Simulation summary

HfCo2Ga5 (space group I4/mmm, No. 139) by DFT (r2SCAN) (remark: metallic, and in good metals electrons carry most of the heat) => bulk over shear modulus 1.70, longitudinal sound speed 5.00 km/s, transverse sound speed 2.87 km/s, mean sound speed 3.19 km/s, Debye temperature 392 K, minimum lattice thermal conductivity 1.0 W/(m K)
TaVCo2 (space group P4/mmm) by DFT (r2SCAN) (remark: metallic, and in good metals electrons carry most of the heat) => bulk over shear modulus 2.20, longitudinal sound speed 5.54 km/s, transverse sound speed 2.95 km/s, mean sound speed 3.30 km/s, Debye temperature 414 K, minimum lattice thermal conductivity 1.1 W/(m K)